r²SCAN predicts that the (110) face of orthorhombic Fe<sub>4</sub>Sb<sub>2</sub>O<sub>9</sub> (Pbam, #55) has a surface energy of 0.9 J/m2.

r²SCAN gives the (1-10) face of triclinic Bi<sub>12</sub>PdTa<sub>3</sub>O<sub>27</sub>F (P1, #1) (remark: may be polar) a surface energy of 0.7 J/m2.

r²SCAN+rVV10 gives the (201) surface of Ba5Ga2 (Ibam) a work function of 2.4 eV.

r²SCAN gives the (210) face of monoclinic CaMgAl<sub>2</sub>Si<sub>2</sub>N<sub>6</sub> (Pc, #7) a surface energy of 2.2 J/m2.

GGA-PBEsol gives Hf2Zr2WC5 (P63/mmc) a bulk modulus of 272 GPa.

r²SCAN predicts that Nb9Se2S2 (C2/m) has a formation energy of -0.6 eV/atom.

DD-r²SCANH with spin-orbit coupling predicts that orthorhombic Tl<sub>2</sub>Ga<sub>2</sub>Se<sub>3</sub>S (Aea2, #41) has an excess of the least direct gap over the band gap by DD-r2SCANH of 0.03 eV.

r²SCAN predicts that orthorhombic Y<sub>9</sub>Mg<sub>17</sub> (Cmmm, #65) has a volume of 26 Å³/atom.

r²SCAN predicts that cubic Y<sub>2</sub>Ac<sub>3</sub>Al<sub>3</sub>O<sub>12</sub> (Ia-3d, #230) has a density of 6.53 g/cm³, an energy above competing phases of 59 meV/atom and a cohesive energy of 6.79 eV/atom.

r²SCAN+rVV10 gives orthorhombic RbSm<sub>2</sub>CuS<sub>4</sub> (Cmcm, #63) (remark: 4f levels left out) a calculated least direct gap of 1.17 eV.

HSE06, as a correction to r²SCAN+rVV10 gives the (010) face of monoclinic ZnInGa<sub>2</sub>As<sub>3</sub>Te (Pc, #7) an ionisation energy by HSE06 of 5.18 eV and an electron affinity by HSE06 of 4.02 eV.

HSE predicts that orthorhombic BaHgS<sub>2</sub> (Pmc2<sub>1</sub>, #26) has a calculated band gap of 2.1 eV.

r²SCAN+rVV10 gives the (0001) face of hexagonal YSc<sub>2</sub>In<sub>3</sub>Se<sub>6</sub> (P6<sub>3</sub>/mcm, #193) a surface energy of 0.2 J/m2.

HSE gives SnGe4Si3 (P-43m) a calculated band gap of 0.8 eV.

r²SCAN, against HSE06's band edges predicts that P on S's site in Zn2SeS (P-4m2) has a defect's deepest level, from the nearer band edge of 0.80 eV and a dopant acceptor level above the valence-band top of 0.80 eV.

r²SCAN+rVV10 predicts that the (101) face of tetragonal AgCuAl<sub>2</sub>S<sub>4</sub> (I-4, #82) has a surface energy of 0.7 J/m2.

GGA-PBEsol predicts that hexagonal Ta<sub>36</sub>SnSi<sub>17</sub>C<sub>18</sub> (P-6m2, #187) has a shear modulus of 119 GPa and a Young's modulus of 306 GPa.

r²SCAN gives the (100) face of cubic LaZr<sub>2</sub>N<sub>4</sub> (Fd-3m, #227) a surface energy of 1.0 J/m2.

HSE06+D3 predicts that rhombohedral Li<sub>4</sub>MgAs<sub>2</sub> (R-3m, #166) has a magnetic moment of 0.0 μB/atom.

r²SCAN+rVV10 gives Ga4Si9P10Te3 (Pm-3) a bulk modulus of 96 GPa.

r²SCAN gives rhombohedral CrSn<sub>6</sub>Ge<sub>6</sub>Te<sub>13</sub> (R3, #146) a largest atomic moment of 3.87 μB, a magnetisation of 0.06 T, a size of the spin polarisation at Fermi level of 97 % and a lead of parallel spins over the best other order of 4 meV per magnetic atom.

HSE gives monoclinic Li<sub>8</sub>Hf<sub>3</sub>TiN<sub>8</sub> (Pm, #6) a calculated band gap with spin-orbit coupling of 2.53 eV.

HSE predicts that cubic Li<sub>6</sub>O<sub>2</sub>Te (Fm-3m, #225) has a volume of 14 Å³/atom.

r²SCAN predicts that triclinic Sr<sub>6</sub>Ni<sub>2</sub>MnMo<sub>3</sub>O<sub>18</sub> (P-1, #2) has a largest atomic moment of 3.89 μB, a magnetisation of 0.00 T and a lead of parallel spins over the best other order of -41 meV per magnetic atom.